LDA (VWN) predicts that HfN₃VZr (Imm2, No. 44) (+2% biaxial strain parallel to (001)) has a net magnetic moment of 0.15 μB per atom.
vdW-DF-cx gives InGa3N3Sb (P3m1) a density of states within about 0.2 eV of the Fermi level of 0.149 states/eV per atom.
PBE gives BaCaMn2Bi4 (P4mm) (-1% biaxial strain in the (100) plane) (remark: not the ground state) a spin polarisation near the Fermi level of -11.66 % and a largest spin moment on one atom of 3.792 μB.
PBEsol predicts that CoFe₂Pd (P4/mmm, No. 123) (shear strain of +4.5% between the [100] and [001] directions) has a net magnetic moment of 1.84 μB per atom.
MACE-MPA-0 (machine-learned potential) gives Mg₄O₇Zn₃ (R3̄m, No. 166) (R3̄m ordering, 29% unlike pairs) a volume of 9.9 Å³ per atom.
MACE-MPA-0 (machine-learned potential) gives AlGaO₃ (R32, No. 155) (-1% biaxial strain parallel to (0001)) an energy relative to the unstrained cell of 2.934 meV/atom and a mean in-plane stress, positive in tension of -5.099 GPa.
PBE predicts that GaO₃Sc (R3m, No. 160) has a mean electron effective mass of 0.28 electron masses.
LDA gives lonsdaleite (C) (P6₃/mmc, No. 194) a calculated smallest direct gap of 4.971 eV. As measured, C (diamond, Fd-3m) has a smallest direct gap of 7.3 eV.